Computed values

Al15Ag2NiCo3 (space group Cm); PBEsol; crystal density: 4.642 g/cc; mean NN distance: 2.561 Å; lattice parameter a: 4.913 Å; unit cell dimension b: 8.512 Å; cell length c: 14.74 Å; β (conventional cell): 96.49 degrees
Sn4In2PdSr2 (space group I4/mmm); SevenNet-l3i5 (machine-learned potential); V/N: 27.6 Å^3/atom
ScPt2Zn (space group I4/mmm), neutral Sc-on-Pt antisite, 32-atom cell, from the pure elements; vdW-DF3-opt1 (remark: doubtful: it includes the strain energy of another functional's geometry); formation energy E_f: 1.41 eV
Al4Co2Ir (space group R-3m), neutral Co-on-Ir antisite, 28-atom cell, chemical potentials of the pure elements; PBEsol; formation energy E_f: 0.75 eV